{"formula": "a-HfO2 with F coverage of 6.7 nm⁻²", "case": "surface F atom (bonded to Hf; accepting an H bond from O; 1.6 Å below the adsorbate-free surface's top heavy atom) beside intact adsorbed iPrOH, 0.84 nm⁻² coverage", "xc": "HSE06 ΔSCF on r2SCAN+rVV10 geometries", "remark": "its lab check passed, but had no case like this; one small patch, and a learned potential made the glass; the surface is metastable, as it has a lower form; a bond of the surface opens", "EB(F 1s) (adsorbate-free surface E_vac = 0, calibrated to one experimental line) [eV]": 690.76}